amorphous Ni72Al18N10, melt-quenched, begun with parallel moments by PBEsol (remark: a learned potential made the glass) → shortest distance from N to the nearest N 2.81 Å, shortest distance from N to the nearest Al 1.88 Å, shortest distance from N to the nearest Ni 1.77 Å, shortest distance from Al to the nearest Al 2.58 Å, shortest distance from Al to the nearest Ni 2.23 Å, shortest distance from Ni to the nearest Ni 2.25 Å